Computed values

Calculations on the reaction SiCl2(g) + H* → SiHCl2* (insertion in a surface bond) at a surface Si atom on H-terminated Si(001)-(2×1) under +3.0% biaxial strain (2.51 nm² supercell) with transition-state theory on ωB97M-V//r²SCAN+rVV10 (remark: not checked against measurements) yield a log₁₀ of the first-order rate constant for reaction from the adsorbed state, in s⁻¹, at 800 °C of 8.2 and a log₁₀ of the first-order rate constant for reaction from the adsorbed state, in s⁻¹, at 1000 °C of 8.8.
Calculations on the reaction Cl* + H* → HCl(g) (recombinative desorption) at neighbouring atoms of two dimers in one row (Si-Cl and Si-H) on otherwise clean Si0.5Ge0.5(001)(2×1) of an unrelaxed epilayer lattice-locked to silicon, −2.0% biaxial strain (2.36 nm² supercell) with transition-state theory on RPBE//r²SCAN+rVV10 (remark: r2SCAN+rVV10 missed its lab check on barriers; one random arrangement of the alloy; the products lie above the transition state; the saddle may be that of another motion) yield a log₁₀ of the first-order rate constant for barrier crossing at 400 °C, in s⁻¹ of -1.1, a log₁₀ of the first-order rate constant for barrier crossing at 600 °C, in s⁻¹ of 2.4, a log₁₀ of the first-order rate constant for barrier crossing at 800 °C, in s⁻¹ of 4.7 and a log₁₀ of the first-order rate constant for barrier crossing at 1000 °C, in s⁻¹ of 6.2.
With transition-state theory on RPBE//r²SCAN+rVV10, we obtain for the reaction Ta-O-H* + HfCl4 → Ta-O-HfCl3* + HCl (next cycle's ligand exchange; following O-H* + TaCl5 → O-TaCl4* + HCl and then O-TaCl4* + H2O → O-TaCl3(OH)* + HCl and then O-TaCl3(OH)* + H2O → O-TaCl2(OH)2* + HCl and then O-TaCl2(OH)2* + H2O → O-TaCl(OH)3* + HCl and then O-TaCl(OH)3* + H2O → O-Ta(OH)4* + HCl; the grafted Ta is bonded to one O and one OH of the surface) on silanol-terminated SiO2(101) in the α-cristobalite structure, αOH = 4.9 OH/nm² (single silanols only) (1.63 nm² supercell) (remark: r2SCAN+rVV10 missed its lab check on barriers; a higher saddle may lie on the way; the products lie above the transition state) a log₁₀ of the first-order rate constant for reaction from the adsorbed state, in s⁻¹, at 100 °C of -0.9, a log₁₀ of the first-order rate constant for reaction from the adsorbed state, in s⁻¹, at 200 °C of 1.9, a log₁₀ of the first-order rate constant for reaction from the adsorbed state, in s⁻¹, at 300 °C of 3.8 and a log₁₀ of the first-order rate constant for reaction from the adsorbed state, in s⁻¹, at 400 °C of 5.1.